compound; system; theory; remark; result
clean TiN(100); "reaction Mo(cht)(CO)3 → C10H7MoO3* + H* (by C-H scission, on the surface's metal atoms; Mo(cht)(CO)3 = tricarbonyl(cycloheptatriene)molybdenum) at a full inhibitor layer of pyridine (bound by pyridine → C5H4N* + ½ H2; 4.5 per nm²), cell footprint 1.78 nm², gas pressure set to 10 Pa"; transition-state theory on r2SCAN+rVV10; "not checked against measurements; a higher saddle may lie on the way; its electronic state is in doubt; with estimated vibrations"; "Arrhenius activation energy of the reaction from the adsorbed state (250 °C) 2.98 eV; log10 of the prefactor of the reaction from the adsorbed state in s⁻¹ (250 °C) 10.8; log10 of the rate constant of the reaction from the adsorbed state in s⁻¹ (250 °C) -17.9"
amorphous MoO3 with 4.1 OH per nm² (a model of molybdenum's native oxide); "reaction MoCl5 → MoCl4* + Cl* at a full inhibitor layer of acetic acid (bound by AcOH + OH* → C2H3O2* + H2O; 4.1 per nm²), less one molecule per cell,, 1.46 nm² cell, gas at 10 Pa"; transition-state theory on rev-vdW-DF2//r2SCAN+rVV10; "not checked against measurements; a product has no bond to the surface, and might desorb; a structure isn't fully relaxed; from a constrained structure, not a true saddle; may be too low, as electrons probably enter the slab's coarsely sampled conduction band; one patch of a glass that a learned potential made; the product can fall back, so it assumes a further step that takes 1 s; the reference layer relaxed to a lower form; with estimated vibrations"; "log10 of the net rate per site in s⁻¹, ignoring competing reactions (250 °C) -2.3; log10 of the net rate per site in s⁻¹, ignoring competing reactions (400 °C) -4.8; log10 of the net rate per site in s⁻¹, ignoring competing reactions (550 °C) -6.4"
a-HfO2 slab with 6.7 surface OH per nm²; "HfCl4 adsorbed on a full inhibitor layer of 1,3-dimethylimidazol-2-ylidene (bound by IMe + H* → C5H9N2*; 0.8 per nm²), cell footprint 1.19 nm², gas pressure set to 10 Pa"; transition-state theory on r2SCAN+rVV10; "not checked against measurements; one patch of a glass that a learned potential made; with estimated vibrations"; log10 of the equilibrium fractional coverage by the intact molecule, ignoring reactions (250 °C) 0.0
a-SiO2 slab with 4.1 surface OH per nm²; "H2O adsorbed on a full inhibitor layer of butyltrihydroxysilane (bound by Si(nBu)(OH)3 + H* → SiC4H11O2* + H2O; 2.8 per nm²), 1.45 nm² of surface per supercell"; HSE06-D3(BJ)//r2SCAN+rVV10; "r2SCAN+rVV10 missed its lab check on layers' densities and losses; one patch of a glass that a learned potential made; the slab has a lower form"; molecular adsorption energy (negative if bound) -0.75 eV
bare W(110); "reaction TaCl5 → TaCl4* + Cl* at a full inhibitor layer of aniline (bound by aniline → C6H6N* + ½ H2; 2.7 per nm²), 1.48 nm² cell, gas at 10 Pa"; transition-state theory on rev-vdW-DF2//r2SCAN+rVV10; "not checked against measurements; an unconfirmed saddle; with estimated vibrations"; log10 of the rate constant of the reaction from the adsorbed state in s⁻¹ (400 °C) 12.3
native oxide of tungsten, modeled as amorphous WO3 with 4.1 OH per nm²; reaction O-H* + Mo(PhEt)2 → O-Mo(PhEt)(PhEt·H)* (Mo(PhEt)2 = bis(ethylbenzene)molybdenum), 1.46 nm² of surface per supercell; r2SCAN+rVV10; "one patch of a glass that a learned potential made; the path runs on past a lower product"; "length of the new H-C bond in the product 1.09 Å; length of the new Mo-O bond in the product 2.18 Å"
bare Co(0001); "tricarbonyl(trimethylenemethane)ruthenium adsorbed on a full inhibitor layer of trimethoxy(propyl)silane (bound by Si(nPr)(OMe)3 → SiC6H15O3* + ½ H2; 1.4 per nm²), 1.47 nm² cell"; transition-state theory on optB88-vdW//r2SCAN+rVV10; "not checked against measurements; it binds more strongly between the inhibitors; with estimated vibrations"; "log10 of the rate constant of molecular desorption in s⁻¹ (150 °C) 10.8; log10 of the rate constant of molecular desorption in s⁻¹ (250 °C) 12.2; log10 of the rate constant of molecular desorption in s⁻¹ (350 °C) 13.0"
bare Ru(0001) surface; "reaction [C6H4FN]H* + Ru(EtCp)2 → [C6H4FN]Ru(EtCp)* + EtCpH (Ru(EtCp)2 = bis(ethylcyclopentadienyl)ruthenium) at a full inhibitor layer of FC6H4NH2 (bound by FC6H4NH2 → C6H5NF* + ½ H2; 2.5 per nm²), less one molecule per cell,, cell footprint 1.57 nm², gas pressure set to 10 Pa"; transition-state theory on optB88-vdW//r2SCAN+rVV10; "not checked against measurements; with estimated vibrations"; "log10 of the net rate per site in s⁻¹, ignoring competing reactions (150 °C) -16.4; log10 of the net rate per site in s⁻¹, ignoring competing reactions (250 °C) -13.6; log10 of the net rate per site in s⁻¹, ignoring competing reactions (350 °C) -11.6"
Cu2O(100) with 5.6 bridging OH per nm² (a model of copper's native oxide); "MoCl5 adsorbed on a full inhibitor layer of acetylacetone (enol) (bound by Hacac + OH* → C5H7O2* + H2O; 2.8 per nm²), 1.43 nm² cell"; rev-vdW-DF2//r2SCAN+rVV10; "not checked against measurements; the adsorbed precursor is ionized, so this holds only at about one per cell"; molecular adsorption energy (negative if bound) -1.38 eV
bare TaN(100) (cubic, distorted); "reaction [C5H4N]* + HfCl4 → Cl* + [C5H4N]HfCl3* at a full inhibitor layer of pyridine (bound by pyridine → C5H4N* + ½ H2; 5.2 per nm²), cell footprint 1.54 nm², gas pressure set to 10 Pa"; transition-state theory on r2SCAN+rVV10; "not checked against measurements; from a constrained structure, not a true saddle; its electronic state is in doubt; the final products' energy is unknown; the ideal slab's distortion is peculiar to this cell; the reference layer relaxed to a lower form; with estimated vibrations"; "log10 of the net rate per site in s⁻¹, ignoring competing reactions (150 °C) -44.7; log10 of the net rate per site in s⁻¹, ignoring competing reactions (250 °C) -36.4; log10 of the net rate per site in s⁻¹, ignoring competing reactions (350 °C) -30.7"
amorphous Si3N4 with 4.3 NH2 and 4.3 NH per nm², carrying the product of N-H* + Ru(cymene)(chd) → N-Ru(cymene)(chd·H)*; H2 adsorbed, cell footprint 1.16 nm², gas pressure set to 10 Pa; transition-state theory on optB88-vdW//r2SCAN+rVV10; "not checked against measurements; one patch of a glass that a learned potential made; the reference surface relaxed to a lower form; the slab has a lower form"; log10 of the equilibrium fractional coverage by the intact molecule, ignoring reactions (250 °C) -8.2
amorphous Al2O3 with 7.2 OH per nm²; "reaction C10H23OSi* + H2 → C10H24OSi + H* at a full inhibitor layer of (dimethylamino)dimethyl(octyl)silane (bound by SiMe2(nOct)(NMe2) + H* → SiC10H23* + C2H7N; 2.7 per nm²), 1.11 nm² cell"; ωB97M-V//r2SCAN+rVV10; "r2SCAN+rVV10 missed its lab check on layers' densities and losses; crowded by its periodic images; includes a surface proton's move; one patch of a glass that a learned potential made; the slab has a lower form"; activation barrier (from the adsorbed state) 1.94 eV